First-principles data

the study of a defect (r²SCAN+rVV10, against HSE06's band edges, with one trapped carrier's self-interaction removed) predicts that a substitutional As impurity at the Se site in HgZn2Se3 (mercury zinc selenide) (space group Cc) has an energy of formation of the defect with the Fermi energy at the gap centre, in the growth limit that favours it of 1.01 eV.